Calculated properties

formula, symmetry, system, functional, remark, isotropic component of the ¹⁷⁷Hf hyperfine tensor [MHz], ¹⁷⁷Hf dipolar HFC A_dip (A∥ = A_iso + 2A_dip) [MHz]
monoclinic HfO2, P21/c, "Nb on Hf's site, charge 0, spin 1/2, about C1 symmetry, nucleus: Hf with 7 O at 2.03 to 2.26 Å, 3.28 Å from the atom with the most spin", hybrid DFT (HSE06), hardly checked against measurements for such a metal; the isotropic part lacks core polarization, 7.40, 0.30
hafnium silicate, "I41/amd, No. 141", "La-vacancy pair (La_Hf–V_O), charge -2, spin 1/2, about Cs symmetry, nucleus: Hf with 8 O at 2.09 to 2.35 Å, 3.54 Å from the atom with the most spin", PBEsol on HSE06 geometries, "hardly checked against measurements for such a metal; the orbital term is left out, and may be large; the isotropic part lacks core polarization", 12.7, -0.27
HZO, "Pc, No. 7", "N-Sc pair (N_O–Sc_Hf), polar orthorhombic phase, Hf and Zr in alternate (001) planes, charge +3, spin 1/2, on the O site with 2 Hf and 1 Zr at a mean 2.11 Å, about C1 symmetry, nucleus: Hf with 6 O at 2.05 to 2.23 Å and 1 N at 2.30 Å, 2.3 Å from the atom with the most spin", DD-PBE0 on HSE06 geometries, the isotropic part lacks core polarization, -8.08, 0.80